Computed values

| formula | system | theory | remark | lowest defect formation energy over all sites, charge state +1 [eV] | minimum E_form over sites (q = -1, non-hydride structures omitted at q = -1) [eV] |
|---|---|---|---|---|---|
| interstitial H in loosely packed, low-density amorphous InGaZnO4 (5.24 g/cm³) | simulation cell of 168 atoms, sample ID 8, Fermi level at the conduction band bottom, energies vs. ½H2 | HSE | a learned potential made the glass; not checked against measurements | -1.09 | 0.56 |